Simulation summary

formula & case & method & remark & areal density of O(film)–Ta(electrode) contacts [per nm²] & shortest O(film)–Ta(electrode) distance [Å] & mean contact distance between the film's oxygen and the electrode's tantalum atoms [Å] & areal density of Hf(film)–C(electrode) contacts [per nm²] & shortest Hf(film)–C(electrode) distance [Å] & mean contact distance between the film's hafnium and the electrode's carbon atoms [Å] \\
\hline
Pca2_1-phase Hf$_{0.5}$Zr$_{0.5}$O$_{2}$(001) slab between two TaC(001) contacts held at the same potential & 8 cation planes thick, ordered alloy, rock-salt TaC strained to fit the film, abrupt single-domain model, polarization counted from cubic fluorite, at the interface that the polarization points away from & r²SCAN+rVV10 & not checked against measurements; the electrode is strained by up to 5.3%; the film reconstructed here & 9.5 & 2.07 & 2.11 & 3.8 & 2.29 & 2.56 \\